Calculated properties

[r2SCAN+rVV10 with HSE06 band edges] LiO(0001)/BaCO₃(001): valence-band edge of the film above that of the substrate = 1.38 eV, conduction-band edge of the film above that of the substrate = -0.525 eV
[r²SCAN] orthorhombic Fe3B (space group Pnma): largest atomic magnetic moment = 2.67 μB, volume magnetization μ0M = 2.10 T, absolute DOS spin polarization at EF = 22 %, energy of the lowest non-ferromagnetic order relative to the ferromagnetic state = 220 meV per magnetic atom; vs expt.: Fe3B (phase not stated): saturation magnetisation 1.558 T (293 K)
[r2SCAN+rVV10] Ag₂F(101̄0)/ZnIn₂Se₄(100): smallest cross-interface atomic separation = 1.90 angstrom, interfacial dipole = -0.578 eV
[r2SCAN+rVV10 with HSE06 band edges] P-3m1 Pr2O2S(01-11) on Pnnm RuP2(010) (remark: 4f levels left out): valence-band edge of the film above that of the substrate = -1.09 eV, conduction-band edge of the film above that of the substrate = 1.74 eV
[dielectric-dependent PBE0] amorphous Hf0.8Y0.2O1.63N0.18 on GaN (remark: a learned potential made the glass): calculated electronic band gap of the insulating layer = 5.12 eV
[r2SCAN+rVV10] VB(010)/V(100): work of separation per unit area = 7.25 J m-2, smallest cross-interface atomic separation = 2.31 angstrom, ΔΦ (film relative to the substrate) = 0.167 eV
[r2SCAN+rVV10] AgAlS₂(101)/BaSnO₃(110), coincidence cell 2: work of separation per unit area = 1.60 J m-2, smallest cross-interface atomic separation = 1.76 angstrom, interfacial dipole = 1.49 eV
[r2SCAN+rVV10] IrO₂(110)/La₂SiO₅(010): smallest cross-interface atomic separation = 1.94 angstrom, interfacial dipole = 1.55 eV